Calculated properties

compound	case	functional	remark	charge state with the lowest formation energy at every Fermi level in the Al0.25Ga0.75N gap [e]
N dangling bond (backed by three Al) with added H near the interface of Al2O3 on Al0.25Ga0.75N(0001)	distance from interface 2 1.3 Å, within Al0.25Ga0.75N, (000-1) N-face in contact with Al2O3	HISS	one site in one model; shallow levels aren't counted; a lower structure may be missing	0.00